Simulation summary

SnPbSr2Te4 [R-3m] by DFT (r2SCAN) -> formation energy from the elements -1.17 eV per atom
V11Hf3C12 [R-3] by DFT (r2SCAN) -> mean atomic volume 10.4 Å^3/atom
SnAg2Cl4 [Fmm2] by r2SCAN+rVV10 -> total magnetic moment per atom 0.00 μB per atom
Mo3Li2Se4 (100) [P1] by DFT (r2SCAN) -> specific surface energy 0.40 J m⁻²